Computed values

titanium vanadium oxide (TiV2O4) [Fd-3m, No. 227], start: r²SCAN by spin-polarised G0W0 from r²SCAN (with PBEsol+U's spin-orbit coupling added) → band gap by G0W0 from r2SCAN with spin-orbit coupling 1.38 eV, splitting of the conduction edge between the spins by G0W0 from r2SCAN with spin-orbit coupling 0.00 eV, margin from the conduction edge up to the lowest empty d level by G0W0 from r2SCAN with spin-orbit coupling 0.00 eV
CrTiTaO6 [P42nm], start: r²SCAN by spin-polarised G0W0 from r²SCAN (with PBEsol+U's spin-orbit coupling added) → band gap by G0W0 from r2SCAN with spin-orbit coupling 2.94 eV, splitting of the conduction edge between the spins by G0W0 from r2SCAN with spin-orbit coupling 0.00 eV, margin from the conduction edge up to the lowest empty d level by G0W0 from r2SCAN with spin-orbit coupling 0.00 eV